DFT results

Formula & Space group & observed & Method & Shear modulus [GPa] & Young's modulus [GPa] \\
\hline
ScAsS & Pnma & - & r2SCAN & 62 & 152 \\
Ga$_9$Co$_2$Y$_3$ & Immm & - & r2SCAN & 69 & 167 \\
Cu$_5$LaSi$_3$ & Cmcm & - & PBEsol & 58 & 152 \\
V$_2$MgO$_5$ & Cmcm & - & r2SCAN+U+rVV10 & 40 & 108 \\
GaZn$_3$Sr & I4mm & - & r2SCAN & 31 & 79 \\
gallium antimonide & P4/nmm & GaSb (F-43m): Young's modulus 85 GPa (polycrystal, 298 K); GaSb (zincblende, F-43m): shear modulus 35.4 GPa (isotropic polycrystal average) & r2SCAN+rVV10 & 12 & 33 \\
platinum monoboride & R$\bar{3}$m & - & r2SCAN & 66 & 180 \\
LaCu2Ga3 & P6/mmm & - & r2SCAN & 52 & 131 \\